First-principles data

| Formula | Method | C-Si distance in the transition state (breaking bond) [Å] | Magnitude of the transition state's imaginary frequency (rigid slab) [cm-1] | Net Bader charge on the adsorbate in the transition state [e] | Zero-point correction to the forward barrier [eV] |
|---|---|---|---|---|---|
| the reaction SiFCH3* → CH3* + SiF* on Si-terminated NbSi2(10-12) | rev-vdW-DF2 | 2.52 | 122 | -0.50 | -0.04 |
| formation of surface-bound ethylcyclopentadienyl and SiI3 from adsorbed cyclo[C(CH2CH3)(SiI3)CHCHCHCH] on the Si termination of CoSi2(111) | rev-vdW-DF2 | 2.74 | 80 | -0.89 | -0.08 |